| crystal | symmetry | case | method | remark | result |
|---|---|---|---|---|---|
| PbCdBr₂I₂ | C2/m | - | N12 | - | directionally averaged hole effective mass (harmonic mean) 0.856 m0 |
| Ta-Ag-Pt compound TaAg₃Pt₅ | Imm2 | - | GGA-PBEsol | doubtful: the cell and its end members may not have kept one structure | TaPt₈–TaAg₈ mixing energy (I4/mmm endmembers as reference) -38.56 meV atom⁻¹ |
| Sc₅SiS₅ | C2/m | neutral sulfur-on-silicon antisite defect (S_Si), 44-site supercell, all Δμ = 0 relative to the elemental phases | vdW-DF3-opt1 | doubtful: it includes the strain energy of another functional's geometry | ΔEf -2.88 eV |
| ScIr2Ga7 | Fmmm | - | r2SCAN+SOC | - | electronic DOS in a window of about ±0.4 eV centered on the Fermi energy 0.394 states/eV per atom |
| La-Ag-Al compound La₁₂AgAl₃ | P4/mmm | neutral missing lanthanum atom (v_La) (site 4 of 5), 32 atoms/cell | r2SCAN meta-GGA | - | electronic DOS in a window of about ±0.4 eV centered on the Fermi energy 1.159 states/eV per atom |
| Y-Sc-Al compound YSc₂Al₆ | P6/mmm | - | PET-OMat-S (machine-learned potential) | - | formation enthalpy -0.46 eV/atom |
| ordered Mg₀.₅Zn₀.₅O | I-42d | lithium dopant on a zinc site (Li_Zn), doped with 12.5% lithium and biaxially strained by +0.75% in the (001) plane | GGA-PBEsol | - | length of lattice vector a 4.576 Å; unit cell dimension c 9.026 Å; mean dopant-site bond length (CN = 4) 1.991 Å; volume change per atom -0.496 % |
| Ta11Ru | Immm | (001) surface, 20.6 Å film | HSE06 hybrid DFT | - | calculated energy gap 0.00 eV |
| Bi₂SSeTe | P2₁/m | - | rev-vdW-DF2 | - | volume per atom 30.5 Å3/atom |
| ordered Ba₀.₅Ca₀.₅Te₂ | P4/nbm | sodium dopant on a calcium site (Na_Ca), sublattice concentration 1/8 | DFT-LDA | doubtful: it includes the strain energy of another functional's geometry | substitution energy 1.79 eV |
| indium tantalum niobium oxide (In₄TaNb₃O₁₆) | C2 | - | MACE-MPA-0 (machine-learned potential) | - | bulk modulus B 148 GPa |
| Hf4VGa3 | I4/mcm | (100) surface, 10.4 Å film | r2SCAN meta-GGA | - | workfunction 3.95 eV |
| beta-CuCNS | P6₃mc | oxygen dopant on a nitrogen site (O_N), sublattice concentration 1/8 | r2SCAN meta-GGA | - | total magnetic moment per cell 0.999 μB; maximum local spin moment 0.345 μB |
| La-Zn-In compound LaZn₂In | Pmma | (001) slab, film thickness 15.3 Å | HSE06 hybrid DFT | - | workfunction 3.53 eV |
| ScSbO₄ | I4₁md | neutral missing scandium atom (v_Sc), 24 atoms/cell | GGA-PBEsol | - | calculated widest DOS gap near the Fermi level EF 0.836 eV; calculated gap between the highest occupied and lowest unoccupied levels 0.000 eV |
| La-Mn-Al compound LaMnAl₃ | Pm-3m | neutral nitrogen interstitial defect (Nᵢ), 40 atoms/cell | GGA-PBEsol | - | electronic DOS in a window of about ±0.4 eV centered on the Fermi energy 0.353 states/eV per atom |